Task: estimate the r2SCAN result for the complex formed by hafnium-site tungsten and hafnium-site tin (W_{Hf}–Sn_{Hf}) in monoclinic HfO2 (ground-state configuration in each charge state) (remark: the supercell may bias an open shell's anisotropy; not checked against measurements).
Answer: formation energy sensitivity to equibiaxial tensile strain in the (001) plane for the defect with charge 0, ∂E_form/∂ε 57 meV/% and strain derivative of the defect formation energy under uniaxial tension along [100], charge state 0 3 meV/%